DFT results

YPd$_{2}$Si$_{2}$ (I4/mmm, tetragonal)
functional: r²SCAN
TCR at 300 K: 0.37 % per K
electrical resistivity at 77 K: 2.3 μΩ-cm
8 nm wire resistivity at 300 K along the best of three axes: 16 μΩ-cm
current-weighted carrier mean free path ℓ (300 K): 8.6 nm
Drude relaxation time at 300 K: 11 fs
electronic thermal conductivity from the Wiedemann–Franz law at 300 K: 52 W/mK

SrGa2Si2O8 (C2/c)
functional: r²SCAN
rms displacement of Si along the a axis at 298 K: 0.081 angstrom
Si rms displacement from equilibrium along b, ⟨u_b²⟩^(1/2), at 298 K: 0.087 angstrom
r.m.s. amplitude of thermal vibration of Si along the c-axis at T = 298 K: 0.081 angstrom
rms displacement of O along the a axis at 298 K: 0.114 angstrom
O rms displacement from equilibrium along b, ⟨u_b²⟩^(1/2), at 298 K: 0.118 angstrom
r.m.s. amplitude of thermal vibration of O along the c-axis at T = 298 K: 0.109 angstrom

MgTaNbO$_{6}$ (P2$_{1}$2$_{1}$2, orthorhombic)
functional: r²SCAN
position of the strongest infrared absorption band: 713 cm⁻¹
IR intensity of the most intense mode: 925 km/mol
sum of infrared (IR) band intensities: 10380 km/mol
frequency of the highest polar LO mode: 911 cm⁻¹

Nb$_{2}$NiSe$_{2}$S$_{4}$ (C2/m, monoclinic)
functional: HSE06 + spin-orbit coupling
σ/τ (undoped, 300 K): 83 ×10¹⁸ per Ω m s
σ/τ (undoped, 600 K): 82 ×10¹⁸ per Ω m s
σ/τ (undoped, 900 K): 82 ×10¹⁸ per Ω m s

BeAs$_{2}$ (C2/c, monoclinic)
functional: r²SCAN
one-dimensional √⟨u²⟩ for Be at 0 K: 6.6 pm
one-dimensional √⟨u²⟩ for Be at 300 K: 9.0 pm
one-dimensional √⟨u²⟩ for As at 0 K: 3.9 pm
one-dimensional √⟨u²⟩ for As at 300 K: 7.7 pm

CaLa$_{2}$Te$_{4}$ (P2/m, monoclinic)
functional: r²SCAN+rVV10
remark: without LO-TO splitting
highest-frequency Γ mode without LO–TO splitting: 183 cm⁻¹

TaO$_{2}$ (I4$_{1}$/a, tetragonal), mobile holes (h⁺)
functional: HSE06 + spin-orbit coupling
remark: The holes are so heavy that they may hop rather than move in bands, which the calculation assumes
(PF/τ)_max (300 K): 5.1 ×10¹⁰ W/(m K² s)
(PF/τ)_max (600 K): 14 ×10¹⁰ W/(m K² s)
(PF/τ)_max (900 K): 19 ×10¹⁰ W/(m K² s)

BiTeCl (P6$_{3}$mc, hexagonal), mobile holes (h⁺)
functional: HSE06 + spin-orbit coupling
Seebeck coefficient α for a doping density of 1e+18/cm³ at 300 K: 396 μV K⁻¹
Seebeck coefficient α for a doping density of 1e+19/cm³ at 300 K: 201 μV K⁻¹
Seebeck coefficient α for a doping density of 1e+20/cm³ at 300 K: 62 μV K⁻¹
Seebeck coefficient α for a doping density of 1e+21/cm³ at 300 K: 35 μV K⁻¹

stillwellite-type BaBPO$_{5}$, at 600 K
functional: r²SCAN
κ$_{L}$: 1.6 W/mK
isotopically pure lattice thermal conductivity: 1.7 W/mK
lattice thermal conductivity κ$_{L}$ for 100 nm grains: 1.5 W/mK
phonon thermal diffusivity: 0.60 mm²/s
C$_{V}$: 2.72 MJ/(m³ K)
heat-capacity-weighted anharmonic linewidth-to-frequency ratio in percent: 5.4

Cu3PO4 (P-3m1), holes
functional: HSE06 + spin-orbit coupling
Seebeck coefficient α for a doping density of 1e+18/cm³ at 900 K: 862 μV K⁻¹
Seebeck coefficient α for a doping density of 1e+19/cm³ at 900 K: 664 μV K⁻¹
Seebeck coefficient α for a doping density of 1e+20/cm³ at 900 K: 466 μV K⁻¹
Seebeck coefficient α for a doping density of 1e+21/cm³ at 900 K: 267 μV K⁻¹

NaScAs$_{2}$O$_{7}$ (C2, monoclinic)
functional: r²SCAN
mean atomic volume: 13 Å³/atom

L21 Ru$_{2}$TiGe
functional: r²SCAN
remark: without LO-TO splitting
highest-frequency Γ mode without LO–TO splitting: 251 cm⁻¹